Simulation summary

In$_{2}$Al$_{2}$PAs$_{3}$ (space group Cm), (010) face, 8.2 Å thick film; HSE06@PBE; electron affinity: 3.7 eV
bismuth antimonide (BiSb) (space group R3m), (11$\bar{2}$0) face, 4.5 Å thick film; DFT-PBE; electron affinity: 4.3 eV
PdPtS2 (space group Pmm2), (110) surface, 12.1 Å film; DFT-PBE; electron affinity: 5.1 eV
BiSbTe$_{3}$ (space group P2$_{1}$/m), sheet, 2-layer-thick film; SCAN; electron affinity: 4.4 eV
2H ε-gallium selenide, sheet, 1 layer thick; LDA+SOC; electron affinity: 4.2 eV; vs measured: GaSe (phase not stated): electron affinity = 3.35 eV
SnGeO$_{4}$ (space group P$\bar{4}$2$_{1}$m), (100) face, 9.3 Å thick film; DFT (LDA); electron affinity: 7.0 eV
Al$_{2}$PAs (space group R3m), (11$\bar{2}$0) face, 11.9 Å thick film; DFT-r2SCAN; electron affinity: 4.3 eV
Al3N2As (space group P3m1), (11-20) surface, 8.2 Å film; DFT-PBE; electron affinity: 3.9 eV
PbPTe$_{3}$, As$_\text{P}$ center in a sheet, 1 in every 6 substituted; HSE06@PBE; electron affinity: 4.0 eV
Janus SnSSe, sheet, 4-layer-thick film; DFT (LDA) (remark: doubtful); electron affinity: 5.4 eV
molybdenum diselenide (MoSe$_{2}$), sheet; DFT-PBE; electron affinity: 3.7 eV
ZnGa2S4 (space group I-42m), (101) surface, 9.3 Å film; DFT-PBEsol; electron affinity: 4.2 eV
SnZnSe$_{2}$ (space group R3m), sheet, 1 layer thick; r²SCAN+D3(BJ) (remark: doubtful); electron affinity: 5.0 eV
scheelite lanthanum niobate, (001) face, 8.8 Å thick film; DFT-r2SCAN; electron affinity: 2.7 eV
sodium tellurite (Na$_{2}$TeO$_{3}$) (space group Pma2), (100) face, 10.6 Å thick film; DFT-r2SCAN (remark: doubtful); electron affinity: 1.1 eV
cadmium metaarsenate (CdAs$_{2}$O$_{6}$) (space group P$\bar{3}$1m), (11$\bar{2}$0) face, 9.8 Å thick film; DFT-PBE; electron affinity: 5.9 eV
HfO2 (space group P42/nmc), (100) surface, 7.1 Å film; DFT (LDA); electron affinity: 2.5 eV; vs measured: HfO2 (phase not stated): electron affinity = 2.7 eV
tetradymite-type Sb$_{2}$SeTe$_{2}$, sheet, 2-layer-thick film; PBE+D3(BJ); electron affinity: 4.3 eV
wurtzite zinc oxide (space group P6$_{3}$mc), (10$\bar{1}$0) face, 5.6 Å thick film; PBE+D3+U; electron affinity: 4.4 eV; vs measured: electron affinity = 4.6 eV (single crystal, (10-10) face, sputtered and annealed, extrapolated to time zero after annealing, ARUPS)
PbSnSeTe (space group R3m), (11$\bar{2}$0) face, 4.5 Å thick film; PBE0@PBE; electron affinity: 3.1 eV
Zn$_{2}$SSe (space group P3m1), (11$\bar{2}$0) face, 5.9 Å thick film; DFT-HSE06; electron affinity: 3.2 eV
rhombohedral antimony, (0001) face, 3.7 Å thick film; DFT-PBEsol; electron affinity: 4.2 eV
NbSeSBr2 (space group P-1), 2D sheet, 2-layer; DFT (LDA); electron affinity: 3.9 eV
baddeleyite-type titanium dioxide (space group P2$_{1}$/c), (001) face, 5.0 Å thick film; HSE06+D3(BJ)-ATM; electron affinity: 4.1 eV; vs measured: TiO2 (phase not stated): electron affinity = 3.9 eV
4H-Ge (space group P63/mmc), (0001) surface, 13.2 Å film, hydrogen-capped; DFT-PBE; electron affinity: 4.3 eV
Sb$_{4}$SeTe$_{5}$ (space group C2/m), sheet, 1 layer thick; PBEsol+D3; electron affinity: 4.4 eV
WMoS$_{3}$Se (space group Cm), sheet, 2-layer-thick film; r²SCAN+D3(BJ) (remark: doubtful); electron affinity: 4.7 eV
thallium(I) oxide (Tl$_{2}$O) (space group R$\bar{3}$m), sheet, 4-layer-thick film; DFT-HSE06; electron affinity: 3.9 eV
antifluorite Li2Se (space group Fm-3m), (111) surface, 13.7 Å film; DFT (LDA); electron affinity: 1.7 eV
cotunnite-type calcium hydride, (010) face, 7.1 Å thick film; r²SCAN+D3(BJ); electron affinity: 1.0 eV
AlN, (001) film, about 8 Å thick, with Sc for the outermost Al; DFT-r2SCAN; electron affinity: 1.6 eV
cadmium selenide (CdSe) (space group Fm$\bar{3}$m), (110) face, 4.0 Å thick film; DFT-r2SCAN; electron affinity: 4.2 eV; vs measured: CdSe (wurtzite, P63mc): electron affinity = 4.95 eV (300 K)